compound  symmetry  case  method  remark  isotropic part of the ⁸⁹Y hyperfine tensor [MHz]  axial component b of the ⁸⁹Y hyperfine tensor (where A∥ = a + 2b) [MHz]
monoclinic ZrO2  P2_1/c  Nb_{Zr}–Y_{Zr}, charge -1, spin 1/2, about C1 symmetry, nucleus: Y with 7 O at 2.18 to 2.37 Å, part of the defect, 3.33 Å from the atom with the most spin  HSE06  hardly checked against measurements for such a metal; the isotropic part lacks core polarization  -1.60  -0.17
cubic Y2O3  Ia-3  F on O's site next to interstitial H, charge -1, spin 1/2, about C1 symmetry, nucleus: Y with 5 O at 2.20 to 2.34 Å and 1 F at 2.35 Å, with the most spin  r2SCAN on HSE06 geometries  hardly checked against measurements for such a metal; the orbital term is left out, and may be large; the isotropic part lacks core polarization  -50.2  -2.56